First-principles data

crystal; space group; functional; density ρ [g/cm^3]; energy relative to competing phases [meV/atom]; Fermi-level density of states [per eV per atom]
trigonal PrAl2Si2; #164; vdW-DF-cx; 3.96; 11; 0.37